Computed values

| Formula | Symmetry | System | Functional | Remark | Result |
|---|---|---|---|---|---|
| InPbAl4 | P2/m | - | MACE-MPA-0 (machine-learned potential) | - | excess enthalpy over a mechanical mixture of P-3m1 InAl2 and P-3m1 PbAl2 7.080 meV per atom |
| double perovskite TiLa2MgO6 | - | (010) facet, t_film = 8.5 Å | DFT (LDA) | - | electron affinity 3.12 eV |
| ZnAu | P6_3/mmc | (10-10) facet, t_film = 6.8 Å | rev-vdW-DF2 | - | mean density of states in a window of roughly ±0.2 eV centred on EF 0.289 states/eV per atom |
| Ge2Si | Cm | P atom occupying a Si lattice site (P_{Si}), 1 out of 10 | DFT (LDA) | doubtful: it includes the strain energy of another functional's geometry | substitution energy 0.47 eV |